Computed values

At the PBEsol on HSE06 geometries level, interstitial Si in 4H-SiC [P63mc] (4H polytype, charge +3, spin 1/2, about C3v symmetry, nucleus: C with 5 Si at 1.83 to 2.06 Å, 1.83 Å from the atom with the most spin, mean of 3 alike) (remark: this charge is never the stable one) shows an isotropic ¹³C hyperfine coupling a of 14.6 MHz, an axial ¹³C hyperfine coupling b (A∥ = a + 2b) of 3.73 MHz and a net spin on the atom (in its Voronoi cell) of 0.041 electrons.